First-principles data

PBE0-D3(BJ) run on gaseous TeMe(SH) finished: Te-C distance (centre to ligand) = 2.138 Å, Te-S distance (centre to ligand) = 2.377 Å, intrinsic atomic orbital charge on the central Te = 0.30 e, Bader charge on the central Te = 0.50 e
ωB97X-D3(BJ) run on gaseous TeMe(SMe)⁺, doublet, cation of: (methanethiolato)(methyl)tellurium finished: Te-C distance (center to ligand) = 2.110 Å, Te-S distance = 2.292 Å, C-Te-S angle = 94 degrees